{"formula": "Al1 Ga1 In2 O6", "sg": "R3", "case": "ε_biax = -4.5% in the (0001) plane, all other strains zero", "xc": "PBEsol", "energy relative to the unstrained structure [meV atom⁻¹]": 77.73, "half-trace of the in-plane stress tensor (compression negative) [GPa]": -28.24}
{"formula": "Ga1 In1 O3", "sg": "R-3", "case": "+2% (0001) biaxial strain", "xc": "r²SCAN+rVV10", "energy relative to the unstrained structure [meV atom⁻¹]": 10.94, "half-trace of the in-plane stress tensor (compression negative) [GPa]": 7.788}
{"formula": "Hf3 Nb1 O8", "sg": "P-4m2", "case": "+0.8% (110) biaxial strain", "xc": "PET-MAD-S 1.6 (machine-learned potential)", "energy relative to the unstrained structure [meV atom⁻¹]": 1.749, "half-trace of the in-plane stress tensor (compression negative) [GPa]": 3.256}
{"formula": "Hf2 S6 Ti1", "case": "nanosheet, ε_biax = +0.75% in plane", "xc": "PET-OMat-S (machine-learned potential)", "energy relative to the unstrained structure [meV atom⁻¹]": 1.207, "mean in-plane stress (σxx + σyy)/2 (negative in compression) [N/m]": 0.686}
{"formula": "O3 Sn2 Zn1", "case": "nanosheet, ε_biax = +4% in plane", "xc": "r²SCAN", "remark": "doubtful: it relaxed to a cell whose proportions differ from the given one's by over 8%", "energy relative to the unstrained structure [meV atom⁻¹]": 22.53, "mean in-plane stress (σxx + σyy)/2 (negative in compression) [N/m]": 2.484}
{"formula": "Ge1 Hf1 Si3 Ti1", "sg": "C2", "case": "+2.4% (001) biaxial strain", "xc": "PET-MAD-S 1.6 (machine-learned potential)", "energy relative to the unstrained structure [meV atom⁻¹]": 13.29, "half-trace of the in-plane stress tensor (compression negative) [GPa]": 5.425}
{"formula": "Sc5AlN6", "sg": "C2/m", "case": "+2.25% uniaxial strain along [100], other dimensions held", "xc": "PET-OMAD-S+D3(BJ) (machine-learned potential)", "energy relative to the unstrained structure [meV atom⁻¹]": 7.141, "uniaxial stress (tension positive) [GPa]": 9.631}
{"formula": "Hf3 S6 Se2 Ta1", "case": "nanosheet, ε_biax = +6% in plane", "xc": "MACE-MPA-0 (machine-learned potential)", "energy relative to the unstrained structure [meV atom⁻¹]": 64.68, "mean in-plane stress (σxx + σyy)/2 (negative in compression) [N/m]": 3.954}
{"formula": "Hf1 Pt1 Si1", "sg": "F-43m", "case": "under uniaxial strain of +3% in the [001] direction, other dimensions fixed", "xc": "rev-vdW-DF2", "energy relative to the unstrained structure [meV atom⁻¹]": 11.42, "uniaxial stress (tension positive) [GPa]": 6.390}
{"formula": "Ba1 O6 Sn1 Sr1 Zr1", "sg": "F-43m", "case": "+1.6% (001) biaxial strain", "xc": "PBEsol", "energy relative to the unstrained structure [meV atom⁻¹]": 7.043, "half-trace of the in-plane stress tensor (compression negative) [GPa]": 5.091}
{"formula": "Al1 As3 Ga5 P3", "sg": "Pmm2", "case": "[001] axis strained uniaxially by -2%", "xc": "PET-OMat-S (machine-learned potential)", "energy relative to the unstrained structure [meV atom⁻¹]": 2.148, "uniaxial stress (tension positive) [GPa]": -1.526}
{"formula": "epsilon-Ag3Sn", "sg": "Pmmn", "case": "+1.5% (010) biaxial strain", "xc": "PBE", "remark": "doubtful", "energy relative to the unstrained structure [meV atom⁻¹]": 3.188}
{"formula": "ReO3-type tungstic oxide", "case": "[111] axis strained uniaxially by -2.4%", "xc": "PBEsol", "energy relative to the unstrained structure [meV atom⁻¹]": 4.788, "uniaxial stress (tension positive) [GPa]": -4.415}
{"formula": "SnPbSi2Ge4", "sg": "I-4", "case": "+1% biaxial strain in the (001) plane", "xc": "GFN1-xTB (tight binding)", "energy relative to the unstrained structure [meV atom⁻¹]": 1.465, "half-trace of the in-plane stress tensor (compression negative) [GPa]": 0.867}
{"formula": "strontium cerium oxide", "sg": "P3m1", "case": "+0.8% (0001) biaxial strain", "xc": "CHGNet 0.3.0 (machine-learned potential)", "energy relative to the unstrained structure [meV atom⁻¹]": 1.248, "half-trace of the in-plane stress tensor (compression negative) [GPa]": 1.571}
{"formula": "wurtzite indium(III) arsenide", "case": "[1-100]–[11-20] shear strain: +0.75%", "xc": "GFN1-xTB (tight binding)", "energy relative to the unstrained structure [meV atom⁻¹]": 0.073, "shear stress [GPa]": 0.109}
{"formula": "Al5BN6", "sg": "R3", "case": "+2.4% uniaxial strain along [0001]", "xc": "PET-MAD-S 1.6+D3(BJ) (machine-learned potential)", "energy relative to the unstrained structure [meV atom⁻¹]": 5.698, "uniaxial stress (tension positive) [GPa]": 8.149}
{"formula": "ScSbSeTe2", "case": "sheet, +2.4% biaxial strain in its plane", "xc": "optB88-vdW", "energy relative to the unstrained structure [meV atom⁻¹]": 8.865, "mean in-plane stress (σxx + σyy)/2 (negative in compression) [N/m]": 1.906}
{"formula": "ordered Sn0.2Ge0.8Te", "sg": "Cm", "case": "[100] axis strained uniaxially by +1.2%", "xc": "PBEsol", "energy relative to the unstrained structure [meV atom⁻¹]": 0.546, "uniaxial stress (tension positive) [GPa]": 0.560}
{"formula": "Cl1 F2 V1", "sg": "P4/mmm", "case": "ε_biax = +1.5% in the (110) plane, all other strains zero", "xc": "PET-OMat-S (machine-learned potential)", "energy relative to the unstrained structure [meV atom⁻¹]": 4.203, "half-trace of the in-plane stress tensor (compression negative) [GPa]": 2.357}
{"formula": "4H-Ge", "sg": "P63/mmc", "case": "+2% biaxial strain in the (0001) plane", "xc": "GFN1-xTB (tight binding)", "energy relative to the unstrained structure [meV atom⁻¹]": 8.069, "half-trace of the in-plane stress tensor (compression negative) [GPa]": 2.508}
{"formula": "SnSi2", "sg": "I-4m2", "case": "+1.6% biaxial strain in the (110) plane", "xc": "GFN1-xTB (tight binding)", "energy relative to the unstrained structure [meV atom⁻¹]": 3.784, "half-trace of the in-plane stress tensor (compression negative) [GPa]": 1.495}
{"formula": "Al4 Ni3", "sg": "C2/m", "case": "[001]–[010] shear strain: +1.5%", "xc": "EAM (force field)", "energy relative to the unstrained structure [meV atom⁻¹]": 0.472, "shear stress [GPa]": 0.726}
{"formula": "Cl1 H1 Li2", "sg": "R-3m", "case": "[1-100] axis strained uniaxially by +1%", "xc": "rev-vdW-DF2", "energy relative to the unstrained structure [meV atom⁻¹]": 0.161, "uniaxial stress (tension positive) [GPa]": 0.391}